Simulation summary

Compound & Space group & System & Functional & Remark & Surface energy [J/m2] \\
\hline
Pd6Ag5Sb & #71 & (001) surface & r2SCAN & - & 1.24 \\
ZrFeIr & #74 & (112) surface & r2SCAN & - & 2.46 \\
Zn8Ge4Si4SbP15 & #1 & (-121) surface & r2SCAN & - & 0.92 \\
CdInBr3 & #62 & (101) surface & r2SCAN+rVV10 & - & 0.24 \\
Ag4CdGe2S7 & #9 & (001) surface & r2SCAN & - & 0.35 \\
Mg2Si5N8 & #4 & (121) surface & r2SCAN & - & 2.18 \\
Bi3SbTe6 & #11 & (10-2) surface & r2SCAN & - & 0.08 \\
In2TiO5 & #62 & (101) surface & r2SCAN & - & 0.93 \\
CdGaAl3Sb4Se & #160 & (11-26) surface & r2SCAN+rVV10 & - & 0.76 \\
Zr2ZnGa3 & #8 & (100) surface & r2SCAN & - & 1.63 \\
Zr2VRe3 & P63/mmc & (0001) surface & r2SCAN & - & 2.86 \\
HfSe & #187 & (11-20) surface & r2SCAN+rVV10 & - & 1.88 \\
Ba7Sr8CaO16 & R-3m & (10-17) surface & r2SCAN & - & 0.69 \\
alpha-K2ZnBr4 & - & (011) surface & r2SCAN+rVV10 & - & 0.17 \\
LiGe3SbTe5 & R3m & (10-17) surface & r2SCAN+rVV10 & perhaps lowered by a distortion & 0.39 \\
Ag16Cd7SnSi8S32 & #8 & (31-1) surface & r2SCAN & perhaps lowered by a distortion & 0.44 \\